Simulation summary

r2SCAN+rVV10 predicts that the reaction O-Si(OMe)3* + H2O → O-Si(OH)(OMe)2* + MeOH (co-reactant's ligand exchange; following O-H* + Si(OMe)4 → O-Si(OMe)3* + MeOH; the grafted Si is bonded to one O of the surface) on amorphous SiO2 with 4.1 OH per nm² (1.45 nm² cell) (remark: not checked against measurements; one patch of a glass that a learned potential made) has an E_ads before reaction (negative = bound) of -0.51 eV, an energy change on going from the separated reactants to the separated products of 0.23 eV, a best-site reaction energy including product desorption, from separated reactants to separated products (best of the sites found) of -0.02 eV, an E(adsorbed products) − E(separated reactants), before desorption of -0.14 eV and an energy needed to release the adsorbed product into the gas phase of 0.37 eV.
rev-vdW-DF2//r2SCAN+rVV10 predicts that the etch step (*Ge)(*Si)(*SiCl)SiCl + Cl2(g) → (*Si)(*SiCl)SiCl2 + *GeCl (Cl2 breaking the Si-Ge back bond; Ge in place of one of the site's Si neighbours) on chlorine-passivated Si(100)-2×1 surface with one chlorine atom on each dimer atom (1.18 nm² supercell) (remark: not checked against measurements) has an adsorption energy E_ads before reaction (negative = exothermic) of -0.17 eV and a relative energy of the product (separated reactants = 0) of -1.31 eV.